Simulation summary

Q: What does HSE06+SOC give for positive charge carriers (holes) in pyrite-type MgSe2?
A: The Seebeck coefficient at 600 K (doping 1e+18 per cm³) is 702 μV/K, the Seebeck coefficient at 600 K (doping 1e+19 per cm³) is 504 μV/K, the Seebeck coefficient at 600 K (doping 1e+20 per cm³) is 307 μV/K and the Seebeck coefficient at 600 K (doping 1e+21 per cm³) is 119 μV/K.

Q: What does HSE06+SOC give for electrons in the conduction band of PbLi2O3 in C2/c?
A: The Seebeck coefficient at 600 K (doping 1e+18 per cm³) is -468 μV/K, the Seebeck coefficient at 600 K (doping 1e+19 per cm³) is -274 μV/K and the Seebeck coefficient at 600 K (doping 1e+20 per cm³) is -108 μV/K.